Computed values

compound & symmetry & system & method & remark & result \\
\hline
amorphous In-Ga-Zn-O (In:Ga:Zn = 1:1:4) & - & In atom (bonded to 5 O; 3.81 Å from the defect) at an O vacancy (charge 0; the missing O was bonded to 2 In and 2 Zn; nearest metals In at 1.8 Å, In at 2.2 Å, Zn at 2.4 Å, Zn at 3.0 Å and Zn at 3.4 Å) & r2SCAN & such values missed their lab check, which had only other elements; a learned potential made the glass; it may ionize in a larger cell & quadrupole coupling constant C_Q of ¹¹⁵In -187 MHz; quadrupole asymmetry parameter η 0.72 \\
gaseous WHF & - & name: fluorohydridotungsten & binary-encounter-Bethe (BEB) theory on Hartree-Fock orbitals with an ωB97M-V threshold & not checked against measurements; Hartree-Fock's electronic state may differ from DFT's & Maxwellian electron-impact ionization rate coefficient at T$_e$ = 2 eV 3.1e-16 m³/s; Maxwellian electron-impact ionization rate coefficient at T$_e$ = 3 eV 2.1e-15 m³/s; Maxwellian electron-impact ionization rate coefficient at T$_e$ = 5 eV 1.2e-14 m³/s; Maxwellian electron-impact ionization rate coefficient at T$_e$ = 10 eV 5.2e-14 m³/s \\
Rh substituting for Mo in free-standing monolayer 2H-MoS$_2$ & - & - & r2SCAN+rVV10 & such values missed their lab check & charge-state transition level (+2/+1) referenced to the VBM -0.36 eV; charge-state transition level (+2/+1) under the CBM 2.13 eV; (+2/+1) transition level referenced to vacuum -6.52 eV; charge-state transition level (+1/0) referenced to the VBM 0.53 eV; charge-state transition level (+1/0) under the CBM 1.24 eV; (+1/0) transition level referenced to vacuum -5.63 eV \\
coherent epitaxial Os film on Hf(0001) & - & - & rev-vdW-DF2 & the same calculation in r2SCAN+rVV10 missed its lab check on wetting & formation energy per atom of monolayer 1 relative to the unstrained bulk metal (negative = wetting) 0.64 eV; layer-resolved formation energy per atom, ML 2, relative to unstrained bulk metal 1.76 eV; layer-resolved formation energy per atom, ML 3, relative to unstrained bulk metal 0.90 eV; difference in surface energy between the 1 ML-covered and clean substrate, film atoms referenced to the bulk metal 1.17 J/m^2; per-atom atomization energy of the first adsorbed monolayer, to free atoms and the bare substrate 8.07 eV; subsurface burial energy of the first monolayer, per atom (negative if burial is favored) -0.61 eV \\
α-cristobalite SiO$_2$(101) with 4.9 single Si-OH groups per nm² & - & reaction O-InMe2* + O3 → O-InMe(OOOMe)* (oxidant's insertion; following O-H* + InMe3 → O-InMe2* + CH4; the grafted In is bonded to one O and one OH of the surface), 1.63 nm² cell & ωB97M-V//r2SCAN+rVV10 & not checked against measurements; one determinant describes ozone poorly; the surface has already gained unpaired spins & ΔE‡ (from the adsorbed state) 0.07 eV \\
saddle point for O migration into the Al/Ir-terminated (110) surface of IrAl & - & 2.0 O atoms/nm², between its most stable site on the surface and that up to 2.15 Å deep & rev-vdW-DF2 & - & Δz of O from the topmost clean-surface atoms (positive outward) -1.11 Å; closest oxygen–aluminum contact distance 1.81 Å; closest oxygen–iridium contact distance 2.24 Å; net Bader charge of O -1.38 e \\
alpha-Ga2O3 & R-3c & Na on Ga's site, in the growth that favours it most, with chemical potentials relative to the elements of -2.51 eV for Na and -3.53 eV for Ga & r2SCAN with HSE06 band edges & not checked against measurements & formation energy E$_f$ of the defect with charge +2 for a Fermi level at the top of the valence band 3.65 eV; formation energy E$_f$ of the defect with charge 0 for a Fermi level at the top of the valence band 4.96 eV; formation energy E$_f$ of the defect with charge -2 for a Fermi level at the top of the valence band 7.31 eV; defect formation energy at mid-gap 2.67 eV \\
reaction Ta((CH3)3CN)(NH3)* → Ta((CH3)3CNH)(NH2)* on N-terminated ε-TaN(10-11) & - & - & optB88-vdW//rev-vdW-DF2 & the same calculation in rev-vdW-DF2 missed its lab check; a much lower path may exist & energy barrier for the surface reaction from the adsorbed initial state 1.31 eV \\
clean Si-Co-Si trilayer-terminated CoSi$_2$(111) & - & Si atom (in C6H16NSi; bonded to 2 H and N, and to Co and Si of the surface) of reacted SiH3(NiPr2) (split into C6H16NSi (on Co and Si) and H (on Co and Si)), coverage 0.91 per nm² & RPBE ΔSCF on r2SCAN+rVV10 geometries & its lab check passed, but had no case like this; other products may be lower & Si 2p3/2 BE (vs. E$_F$, one-point calibration to experiment) 99.88 eV; ΔE$_B$(Si 2p3/2) relative to the substrate line 0.38 eV \\
AlN(0001), with NH2 on three in four of the top Al atoms and NH3 on the rest & - & etch step *Al + *NH2 + HCl(g) → *Al-Cl + NH3(g) (HCl turning NH2 into NH3), 1.00 nm² cell & HSE06-D3(BJ)//r2SCAN+rVV10 & not checked against measurements; a better way to the gas may need less; a higher saddle may lie on the way; a lower path may exist; other bonds change too; the polar slab has an unscreened field; the saddle covers only a later part of the step; the saddle may be that of another motion & overall reaction barrier, taken as the greatest climb from any state to a later one on the energy profile including desorption 2.10 eV \\
amorphous Si$_3$N$_4$ film surface with NH$_2$ and NH site densities of 4.3 and 4.3 nm⁻², respectively & - & reaction Ru(tmm)(CO)3 → Ru(tmm)(CO)2* + CO (Ru(tmm)(CO)3 = tricarbonyl(trimethylenemethane)ruthenium), 1.16 nm² cell, gas at 10 Pa & transition-state theory on optB88-vdW//r2SCAN+rVV10 & r2SCAN+rVV10 missed its lab check on sticking probabilities; its edge-sharing tetrahedra may be unusually reactive; one patch of a glass that a learned potential made; the slab has a lower form & log10 of the net rate per site in s⁻¹ at 150 °C, ignoring competing reactions -9.4; log10 of the net rate per site in s⁻¹ at 250 °C, ignoring competing reactions -7.6; log10 of the net rate per site in s⁻¹ at 350 °C, ignoring competing reactions -6.4; log10 of the net rate per site in s⁻¹ at 450 °C, ignoring competing reactions -5.5 \\
sapphire (aluminum oxide) & - & sodium in an interstitial position (Na$_\text{i}$) & DD-RSH-CAM & a lower state may be missing; this method missed its lab check on levels & E$_{ZPL}$ (hole capture, initial charge 0) 9.82 eV; lattice relaxation energy for hole capture by the 0 charge state 2.51 eV; mean energy of the phonons coupled to hole capture by a centre of charge 0 67 meV; lower-bound estimate of the Huang–Rhys parameter S for hole trapping in charge state 0 37.7; classical nonradiative hole-trapping barrier (defect charge 0 before capture) 5.32 eV; emission peak energy for radiative hole capture in charge state 0 7.31 eV \\